First-principles data

- Tl3BO3 (space group P63/m, #176): HSE06, on the structure from r2SCAN, of the electrons alone, at long wavelengths Δn (HSE06) 0.039, refractive index n (HSE06) 2.277
- α-Bi2O5Se: HSE06, on the structure from r2SCAN, of the electrons alone, at long wavelengths Δn (HSE06) 0.125, refractive index n (HSE06) 2.104
- BaCl2O4 (space group C2, #5): HSE06, on the structure from r2SCAN, of the electrons alone, at long wavelengths Δn (HSE06) 0.271, refractive index n (HSE06) 1.642
- ScBiO3 (space group R3c, #161): HSE06, on the structure from r2SCAN, of the electrons alone, at long wavelengths Δn (HSE06) 0.055, refractive index n (HSE06) 2.260
- Pb(SCN)2 (space group P-4m2): HSE06, on the structure from r2SCAN, of the electrons alone, at long wavelengths Δn (HSE06) 0.695, refractive index n (HSE06) 2.111
- WTiB2O8 (space group I-4, #82): HSE06, on the structure from r2SCAN, of the electrons alone, at long wavelengths Δn (HSE06) 0.068, refractive index n (HSE06) 2.445
- TaBiO2F4 (space group I-4m2, #119): HSE06, on the structure from r2SCAN, of the electrons alone, at long wavelengths Δn (HSE06) 0.309, refractive index n (HSE06) 1.923
- CaC4O4 (space group C2/m, #12): HSE06, on the structure from r2SCAN, of the electrons alone, at long wavelengths Δn (HSE06) 0.384, refractive index n (HSE06) 1.693
- K3Ta3O6(BO3)2 (space group P-62m): HSE06, on the structure from r2SCAN, of the electrons alone, at long wavelengths Δn (HSE06) 0.045, refractive index n (HSE06) 1.908
- Au2ZnCl4 (space group P42/nnm, #134): HSE06, on the structure from r2SCAN+rVV10, of the electrons alone, at long wavelengths Δn (HSE06) 0.249, refractive index n (HSE06) 1.912
- KPtC3N3 (space group C2, #5): HSE06, on the structure from r2SCAN, of the electrons alone, at long wavelengths Δn (HSE06) 0.345, refractive index n (HSE06) 1.638
- GaHgF4 (space group P-1, #2): HSE06, on the structure from r2SCAN, of the electrons alone, at long wavelengths Δn (HSE06) 0.223, refractive index n (HSE06) 1.639